Compound	Symmetry	System	Functional	Remark	Result
tetragonal CoMgSn	P4/nmm	-	r2SCAN	-	N(E) within ~0.4 eV of E_F 0.626 states/eV per atom; spin polarisation in the vicinity of the Fermi level -8.62 %; max. atomic spin moment m_s 0.781 Bohr magnetons
rhombohedral Mo5Ta2	R-3m	neutral Mo-site vacancy (next to 10 Mo and 4 Ta), 28-atom supercell	HSE06	-	N(E) within ~0.4 eV of E_F 0.479 states/eV per atom
tetragonal AuMnNiPd	I-4m2	-	PBEsol	-	N(E) within ~0.4 eV of E_F 0.925 states/eV per atom; max. atomic spin moment m_s 3.720 Bohr magnetons
trigonal In3Ni2	P-3m1	Mo on the Ni site, substitution level 1/12	PBEsol	-	N(E) within ~0.4 eV of E_F 0.452 states/eV per atom
tetragonal Se8Ta15Y	I4mm	-	vdW-DF2	-	N(E) within ~0.4 eV of E_F 0.561 states/eV per atom
orthorhombic AgAl8Y2	Cmmm	-	TPSS	-	N(E) within ~0.4 eV of E_F 0.358 states/eV per atom
Ti2GaC	R-3m	neutral C interstitial, 64-atom cell	r2SCAN	-	N(E) within ~0.4 eV of E_F 0.371 states/eV per atom
triclinic PS9Se2Ta2W4	P1	middle pair	OFR2	-	N(E) within ~0.4 eV of E_F 0.418 states/eV per atom
tetragonal BaPtSn3	I4mm	neutral Pt-site vacancy, 25-atom supercell	TM	-	N(E) within ~0.4 eV of E_F 0.374 states/eV per atom
hexagonal Co6NbTi	P-6m2	neutral Nb-on-Co antisite (site 1 of 2), 24-atom supercell	PBEsol	doubtful: the average over energy may be far from the value at the Fermi level itself, and can even change the other way	N(E) within ~0.4 eV of E_F 1.091 states/eV per atom
La2Ru3Ni	R-3m	neutral Ni vacancy, 24-atom cell	r²SCAN+rVV10	-	N(E) within ~0.4 eV of E_F 0.843 states/eV per atom
L10 NiPt	P4/mmm	Ag substituting for Ni, 1 in 16	r²SCAN+rVV10	-	N(E) within ~0.4 eV of E_F 1.002 states/eV per atom; spin polarisation in the vicinity of the Fermi level -59.31 %; total spin moment per cell 19.94 Bohr magnetons; max. atomic spin moment m_s 1.030 Bohr magnetons